First-principles data

At the r²SCAN level, the Ga interstitial (Gaᵢ) in ThFeAsN (P4/nmm) (remark: with the framework broken) shows a binding energy of one added Ga atom of -2.88 eV.
According to r²SCAN, the Ga interstitial (Gaᵢ) in Zr₈C₃N₂ (C2/m) has a binding energy of one added Ga atom of -1.34 eV, a volume that one added Ga atom takes up of 17.6 Å³ and a change of the cell's net moment with one Ga atom added of 0.00 μB.